Computed values

Within HSE06 on r²SCAN geometries, AlN in F-43m, #216 (in shear on (111) along [11-2], other stresses relaxed) (remark: the same calculation in r2SCAN missed its lab check) is found to have a theoretical shear strength estimated at the r2SCAN peak-stress strain of 12.4 GPa.
Within RPBE, Pd2Si in P-62m, #189 (Fe2P-type structure, in shear on (11-20) along [0001], other stresses relaxed) (remark: the same calculation in r2SCAN missed its lab check) is found to have an ideal shear strength τ_max (first peak of true stress vs. strain) of 10.8 GPa.
Within DFT (r2SCAN), WC in P-6m2, #187 (WC-type structure, under a constant hydrostatic tension of 2 GPa, in shear on (0001) along [1-100], other stresses relaxed, stress and strain counted from the hydrostatic state) (remark: not checked against measurements) is found to have an ideal shear strength τ_max (first peak of true stress vs. strain) of 35.7 GPa and a critical engineering shear strain at the stress peak of 15.5 %.
Within DFT-PBEsol, an ordered alloy with Al on 1 of 8 In sites in InP in F-43m, #216 (neutral In7AlP8 cell of symmetry F-43m, in shear on (111) along [11-2], other stresses relaxed) (remark: not checked against measurements; earlier instabilities weren't tested) is found to have an ideal shear strength τ_max (first peak of true stress vs. strain) of 4.12 GPa, a critical engineering shear strain at the stress peak of 31.5 % and a relative change in ideal shear strength τ_max vs. the pure host of 3.6 %.
Pd2Al3 in P-3m1 (D513 structure, in shear on (10-11) along [-12-10], other stresses relaxed) was studied in DFT-PBEsol (remark: the same calculation in r2SCAN missed its lab check; the indices depend on the axes' setting, which may be turned 180° about c from the usual one; in r2SCAN an instability sets in before the peak), where its ideal shear strength τ_max (first peak of true stress vs. strain) equals 12.9 GPa.
TaAl3 in I4/mmm, #139 (D022 structure, under a constant hydrostatic pressure of 4 GPa, in shear on (001) along [010], other stresses relaxed, stress and strain counted from the hydrostatic state) was studied in RPBE (remark: not checked against measurements; in r2SCAN an instability sets in before the peak), where its ideal shear strength τ_max (first peak of true stress vs. strain) equals 18.1 GPa and its critical engineering shear strain at the stress peak equals 28 %.